Simulation summary

amorphous SiO2 with 4.1 OH per nm², C atom (in C4H12N2Zr; bonded to 3 H and N; one of 4 alike) of the adsorbed product of the step O-H* + O-Zr(NMe2)3* → (O)2Zr(NMe2)2* + HNMe2 (earlier: Zr(NMe2)4 binds at O-H and loses NMe2 as HNMe2), coverage 0.69 per nm²; PBEsol ΔSCF on r2SCAN+rVV10 geometries (remark: its lab check passed, but had no case like this; one small patch, and a learned potential made the glass; the surface is metastable, as it has a lower form; the product may have lower forms); E_B(C 1s) (adsorbate-free surface E_vac = 0, calibrated to one experimental line) 291.13 eV
near-interface regular Ga–O bond, a-HfO₂ on a-InGaZn₄O₇, 2.1 Å into the amorphous InGaZn4O7 from interface 1, total charge 0, reaction: Ga-O + H2 → Ga-H + H-O; HISS (remark: one path at one site in one model; the products have a lower arrangement; not checked against measurements); ΔE_FS vs. neutral site + H₂(g) 0.92 eV
gaseous WF3(OH), name: trifluoro(hydroxo)tungsten; binary-encounter-Bethe (BEB) theory on Hartree-Fock orbitals with an ωB97M-V threshold (remark: not checked against measurements; Hartree-Fock's electronic state may differ from DFT's); electron-impact total ionization cross section (TICS) at 10 eV 0.0970 Å²; electron-impact total ionization cross section (TICS) at 12 eV 0.369 Å²; electron-impact total ionization cross section (TICS) at 15 eV 0.730 Å²; electron-impact total ionization cross section (TICS) at 20 eV 1.68 Å²; electron-impact total ionization cross section (TICS) at 30 eV 4.23 Å²; electron-impact total ionization cross section (TICS) at 50 eV 6.86 Å²
perovskite SrHfO3 with 2 Ta for Hf and 1 Sr vacancy in 8 formula units, lowest arrangement found, stress-free, space group P1; r2SCAN+rVV10 (remark: not checked against measurements); effective coordination number (ECN) of hafnium 6; maximum displacement d_max of Hf from its ideal site 0.06 angstrom; mean distance between tantalum and its coordinating neighbours 1.990 angstrom; shortest Ta–X bond (X = any bonded atom) 1.954 angstrom; effective coordination number (ECN) of tantalum 6; maximum displacement d_max of Ta from its ideal site 0.03 angstrom
hexagonal osmium (Os) (P6₃/mmc, no. 194), free-standing wire, 1 nm across and running along [0001],, 24 atoms per unit cell; PBEsol on rescaled r2SCAN geometries (remark: functionals differ widely on its moments); largest local magnetic moment on any atom 0.00 μB
aqueous oxidation of the Ge-Si bond of GeH2-Si on an edge of a ten-atom cage cut from silicon and capped with H, as on a (100) face, with Si elsewhere (a cluster model of SiGe) by HO2⁻, explicit solvation by 3 extra waters, 1 molar etchant, oxidation in more than one elementary step; LC-ωPBE-D3(BJ)/SMD//B3LYP-D4 (remark: this method missed its lab check); Gibbs free energy of the reactant complex relative to the separated reactants at 25 °C 28.6 kJ mol⁻¹; first transition-state free energy referenced to the reactants at infinite separation (silicon–oxygen bond formation, 25 °C) 41.7 kJ mol⁻¹; Gibbs free energy of the intermediate (bond intact) relative to the separated reactants at 25 °C 30.9 kJ mol⁻¹; Gibbs energy of the second transition state relative to the separated reactants (Ge-O forms, Ge-Si breaks and O-O breaks, 25 °C) 93.1 kJ/mol; free energy of the product complex with respect to the isolated reactants at 25 °C -373.1 kJ mol⁻¹
bare ruthenium(0001), reaction HfCl4 → HfCl3* + Cl* at a full inhibitor layer of 1,2,4-triazole (bound by triazole → C2H3N3*; 3.8 per nm²), less one molecule per cell,, supercell area of 1.57 nm²; r2SCAN+rVV10 (remark: not checked against measurements; an unconfirmed saddle; the inhibitors move aside, over an unknown barrier); TS energy relative to separated reactants -3.18 eV; ΔE‡ shift of the TS level by the inhibitor (inhibited − uninhibited, best site on each) -0.36 eV
iridium thermal ALD on the Ir(111) surface by alternating IrH(CO)₄ and CH₃CH(CH₃)OH pulses, doses: 10 Pa for 2 s then 100 Pa for 10 s, with 5 s purges; a mean-field microkinetic model on r2SCAN+rVV10//rev-vdW-DF2 (worse than guessing on published processes) (remark: this model missed its lab check; the model has no sink for the precursor's carbon, so any that stays limits growth; self-limited growth, with solid C favoured); net GPC (Ir, 100 °C) 2.9 atoms/nm²
gas-phase reaction Zr(nPr)(NMe2)3 → ZrH(NMe2)3 + propene; transition-state theory on ωB97M-V//PBE0-D3(BJ) (remark: not checked against measurements); log10 of the first-order rate coefficient at the high-pressure limit, in s⁻¹, at 200 °C -1.6; log10 of the first-order rate coefficient at the high-pressure limit, in s⁻¹, at 300 °C 1.0; log10 of the first-order rate coefficient at the high-pressure limit, in s⁻¹, at 400 °C 2.8
the aqueous cleavage of the Si-Si bond of SiH-Si at a corner of a ten-atom cage cut from silicon and capped with H, as on a (111) face (a cluster model of silicon) by OH⁻, 3 further explicit waters, etchant at 1 mol/L, direct path with no adduct; ωB97M-V/SMD//B3LYP-D4 (remark: this method missed its lab check; the change with temperature is unreliable); Gibbs energy of activation at 80 °C taken as the largest increase from the reactants or any preceding minimum 78.3 kJ mol⁻¹; log10 of the Eyring rate constant per bond (s⁻¹) at 80 °C and 1 M etchant 1.3
loss of the cyclic CCHCHCHCH ligand from adsorbed Rh(cyclo-CCHCHCHCH) to the Rh(111) surface, leaving Rh*; RPBE//rev-vdW-DF2 (remark: this method puts whole depositions too far uphill); ΔE of reaction with adsorbates at infinite separation 0.78 eV
interstitial H in amorphous In-Ga-Zn oxide (In:Ga:Zn = 1:4:1), mean over samples, Fermi level at the conduction band minimum, against ½H2; HSE06 hybrid DFT (remark: a learned potential made the glass; not checked against measurements); formation energy E^f[X^q] of the lowest-energy site, q = +1 -0.69 eV; lowest formation energy over sites at charge -1, considering only hydride configurations at -1 0.29 eV
m-ZrO₂ (100) slab in vacuum (P21/c, 6 cation layers), clean film held at -1.5% biaxial lattice strain; r2SCAN+rVV10 (remark: not checked against measurements; the k-mesh can miss a band edge); electron affinity (EA) based on the bulk conduction band edge, averaged over the top and bottom surfaces 3.45 eV
aqueous conversion of [Zn(C6H5O3)(H2O)4]⁺ (octahedral, singlet, ligand bound by 1 carbonyl O and 1 phenolic O) to [Zn(C6H5O3)(H2O)3]⁺ (trigonal bipyramidal, singlet, ligand bound by 1 carbonyl O and 1 phenolic O), balanced by liquid water; ligand, in any protonation state: maltolate; LC-ωPBE-D3(BJ)/SMD//B3LYP-D4 with no outer waters (remark: not checked against measurements); ΔG° at 25 °C -4.2 kJ mol⁻¹
baddeleyite-type hafnium dioxide, Bi(Hf), total magnetic moment 1 μB for q = 0 and 0 μB for q = -1; DD-r2SCAN + one-dimensional multiphonon theory with HSE06 coupling (remark: one charge is never the lowest (negative U); the host also self-traps holes; other routes probably dominate; such values missed their lab check badly, and real capture can be far faster); σ_p (direct multiphonon, 300 K, q = -1) 4.8e-22 cm²
bare Cu(111), Br atom (bonded to 3 Cu of the surface; one of 2 alike) of reacted SnBr4 (split into Br2Sn (on Cu) and 2 × Br (on Cu)), coverage 1.14 per nm²; r2SCAN on r2SCAN+rVV10 geometries (remark: other products may be lower); Q_Bader of Br (ground state) -0.47 e; final-state partial charge on Br from Bader analysis, including the charge of the core hole 0.02 e; adsorbate's uptake of Bader electrons in response to core ionisation (overstates the charge transfer) 0.65; range of initial-state Br 3d5/2 core-level shifts among like atoms (max − min) 0.08 eV